Formula, Symmetry, Method, r.m.s. amplitude of vibration of rubidium parallel to the a axis at 298 K [Å], Square root of the b-axis mean-square displacement of Rb at 298 K [Å], rms vibrational amplitude of rubidium in the c direction at 298 K [Å], r.m.s. amplitude of vibration of boron parallel to the a axis at 298 K [Å], Square root of the b-axis mean-square displacement of B at 298 K [Å], rms vibrational amplitude of boron in the c direction at 298 K [Å]
RbBF4, "Pnma, orthorhombic", r2SCAN meta-GGA, 0.149, 0.189, 0.158, 0.163, 0.174, 0.157